Calculated properties

Within harmonic transition-state theory on rev-vdW-DF2, CH3C(CH2)NH2* decomposition to CH2C(CH2)NH2* + H* over Mo/N-terminated β-Mo2N(001) (remark: this method missed its lab check on barriers) is found to have a log10 k_fwd (s⁻¹) at 200 °C of 8.8, a log10 k_fwd (s⁻¹) at 300 °C of 9.5, a log10 k_fwd (s⁻¹) at 400 °C of 10.0 and a log10 of the reaction probability per incident gas molecule at 300 °C of 0.0.
Within DFT-r2SCAN, the complex formed by an O-site vacancy and a N-for-O substitution in cubic yttrium sesquioxide (charge -1, atom: Y with 1 N at 2.23 Å and 4 O at 2.28 to 2.37 Å, 2.2 Å from the defect) (remark: leaves out electrons in basins with no nucleus) is found to have a ground-state Bader charge of Y of 2.00 e and an Y Bader charge variation ΔQ with respect to the perfect lattice of -0.21 e.
Within r2SCAN+rVV10, the reaction GeH4(g) + H* → GeH3* + H2(g) (exchange with a surface group; the molecule's Ge atom gives one of its own H atoms to the leaving group, and takes the surface's) at a surface Si atom on H-covered Si(001)-2×1, strained by −1.5% in its plane (cell cross-section 2.29 nm² parallel to the surface) (remark: not checked against measurements; a lower path may exist) is found to have an activation barrier from the adsorbed state of 2.09 eV, a transition-state energy relative to the separated reactants of 1.92 eV, a reverse barrier from the adsorbed products of 2.23 eV and an overall energy barrier including desorption (largest rise from any state to a later one) of 2.09 eV.
Within HSE06 ΔSCF on r2SCAN+rVV10 geometries, a Si atom (in H5Si2; bonded to 2 H and Si, and to O of the surface) of reacted Si2H6 (split into H5Si2 (on O) and H (on Al)) on clean α-Al2O3(0001) slab (coverage 0.73 × 10¹⁴ cm⁻²) (remark: its lab check passed, but had no case like this; other products may be lower) is found to have a Si 2p3/2 binding energy (referenced to the vacuum level of the adsorbate-free surface, calibrated to one measured line) of 107.05 eV.
the first transition state in the aqueous cleavage of the Si-O bond of Si(C(CH3)3)(OH)2-OSiH3 (a cluster model of a low-k film or a silane's monolayer) by OH⁻ (3 further explicit waters, etchant at 1 mol/L, associative path; at this point: Si-O forms) was studied in B3LYP-D4/C-PCM, where its Si–O(leaving group) distance equals 1.699 Å, its magnitude of the imaginary frequency ν‡ equals 184 1/cm, its silicon–oxygen separation along the forming bond equals 2.321 Å and its angle of the bond being formed to the leaving-group bond equals 168 degrees.
Within transition-state theory on rev-vdW-DF2//r2SCAN+rVV10, the reaction O-[C5H15N2Si]* + HfCl4 → O-HfCl3* + [C5H15N2Si]Cl at a full inhibitor layer of tris(dimethylamino)(methyl)silane (bound by SiMe(NMe2)3 + H* → SiC5H15N2* + C2H7N; 1.4 per nm²), less one molecule per cell, on amorphous SiO2 with 4.1 OH/nm² (lateral cell area 1.45 nm², under 10 Pa of gas) (remark: not checked against measurements; one patch of a glass that a learned potential made; the slab has a lower form; with estimated vibrations) is found to have a log10 of the net turnover frequency in s⁻¹ at 150 °C, neglecting competing reactions of -8.3, a log10 of the net turnover frequency in s⁻¹ at 250 °C, neglecting competing reactions of -6.5 and a log10 of the net turnover frequency in s⁻¹ at 350 °C, neglecting competing reactions of -5.6.
Within rev-vdW-DF2, cyclo[CCHCHCHCH] adsorbed on Al/Rh-terminated RhAl(110) is found to have a minimum adsorbate–surface C–Al distance of 1.98 Å, a minimum adsorbate–surface C–Rh distance of 2.23 Å, a d_max(C-C) within the adsorbate of 1.46 Å and a C-H bond length of the adsorbed species of 1.09 Å.
Ta_4 on ML 1T-HfS2 (most stable cluster geometry obtained, surface reaction not included) was studied in HSE06+D3(BJ)//r2SCAN+rVV10 (remark: the same calculation in r2SCAN+rVV10 missed its lab check; rests on an intact structure that is metastable against reacting with the surface; the program warned about an electronic state), where its cluster binding energy per atom vs. separated adatoms on the surface (positive = bound) equals 0.34 eV, its Eb/n relative to isolated gas-phase atoms (positive = bound) equals 5.55 eV and its reaction energy for dissociation into adsorbed fragments of 2 and 2 atoms equals 3.41 eV.
Within RPBE, a single Al self-diffusion hop by the vacancy mechanism in monoclinic CuAl intermetallic [C2/m, monoclinic] (migration path of length 2.9 Å and fractional vector [0.25, 0, 0.01] within one Al sublattice, Wyckoff position 4i, closest neighbor Cu at 2.50 Å, unit cell angle β of 125°) (remark: not checked against measurements) is found to have a migration energy Em of 0.67 eV.
Within optB88-vdW//rev-vdW-DF2, CH2CHCCH on Ru(10-11) (remark: the same calculation in rev-vdW-DF2 missed its lab check on binding energies) is found to have a harmonic free energy of adsorption at 10 Pa and 200 °C of -2.57 eV, a harmonic free energy of adsorption at 10 Pa and 300 °C of -2.27 eV and a harmonic free energy of adsorption at 10 Pa and 400 °C of -1.97 eV.
Within HISS + transition-state theory with a kT/h prefactor, an O vacancy near the interface of Si4O5N2 on Si(001) (0.3 Å into the amorphous Si4O5N2 from interface 1, total charge +1, reaction: Si-H-Si → Si-Si + H on a nearby anion) (remark: one path at one site in one model; an end point may not be fully relaxed; more than one step, with one saddle converged; the path dips below its start; not checked against measurements) is found to have a common logarithm of the forward rate coefficient in s⁻¹, with zero-point correction, at 125 °C of -10.2 and a common logarithm of the forward rate coefficient in s⁻¹, with zero-point correction, at 400 °C of -0.6.
Within DFT-r2SCAN, the Cu-Ti complex formed by replacing two Al atoms with one Cu and one Ti in cubic aluminium [Fm-3m, cubic] (4.85 Å pair in a 108-site cell, parent sites 4.88 Å apart, 2 host atoms common to both first shells) (remark: this method missed its lab check on indium's pairs in Cu and Ag; may not be converged with the k-mesh) is found to have a binding energy (positive for attraction) of 0.033 eV.